Computed values

crystal; symmetry; system; theory; remark; net spin moment of the cell [μB]; largest spin moment on one atom [μB]
Cs2PoBr6; Fm-3m; neutral Po vacancy, 36-atom cell; DFT (r2SCAN); -; 4; 0.604
chalcopyrite CuGaTe2; I-42d, No. 122; vanadium-on-Cu substitution, 1/10 substitution; DFT (r2SCAN); -; 4; 2.896
InVO4-V; -; P-on-O substitution (2-fold site), 12.5% P doping; LDA+U; -; 1; 1.019
vacancy-ordered double perovskite Rb2TiBr6; -; neutral Br self-interstitial, cell size N_atoms = 36; DFT-PBEsol; doubtful; 0.000; 0.120
Rh2Pd13; P-1, No. 2; Ag-on-Rh substitution, 1/4 substitution; DFT-PBEsol; doubtful; 0.000; 0.000
CsBF4; Pnma, No. 62; Ra-on-Cs substitution, 1/4 substitution; DFT (r2SCAN); doubtful; 0.500; 0.055
Li2HfBr6; P-31m, No. 162; neutral interstitial F atom, cell size N_atoms = 27; rev-vdW-DF2; -; 1; 0.390
CuC4N2H4Cl2; -; neutral Cl vacancy in a sheet, cell size N_atoms = 26; WC; -; 1; 0.321
Na2MnSnBr6; R3, No. 146; neutral antisite Br on the Sn sublattice, cell size N_atoms = 40; DFT-PBEsol; -; 17; 4.333
Sn3S4Se2; -; P-on-Se substitution in a sheet, 25% P doping; DFT-PBEsol; doubtful; 0.329; 0.073
LiGaI4; I-4, No. 82; neutral Ga vacancy, cell size N_atoms = 48; DFT-PBEsol; -; 1; 0.315
Be2ZnSe3; Cc; Sb substituting for Se (site 1 of 3), 1 in 18; DFT (r2SCAN); -; 0.998; 0.244
orthorhombic FeSi2; -; Be-on-Si substitution (site 1 of 2), 6.25% Be doping; optB88-vdW; doubtful: the moment doesn't fit the electron count, so bands are partly filled on this k-mesh; 1.715; 0.553
pyrochlore Ca2Ta2O7; -; H-on-O substitution (next to 4 Ca), 1/28 substitution; hybrid DFT (HSE06); doubtful; 0.000; 0.000
Zr2Sn2S3Se5; P3m1; neutral Sn-on-S antisite (site 3 of 3), 36-atom cell; r2SCAN+rVV10; doubtful: the moment doesn't fit the electron count, so bands are partly filled on this k-mesh; 2.47; 0.736
AgCu2PS4; Pmn2_1, No. 31; Ir-on-Ag substitution, 1/4 substitution; AM05; -; 1.988; 0.853